{"formula": "W6Nb5MoPt4", "sg": "I-42m", "xc": "GGA-PBEsol", "remark": "doubtful", "mixing energy relative to W3Mo3Pt2 and W3Nb3Pt2 in the P-4m2 structure [meV/atom]": 3.255}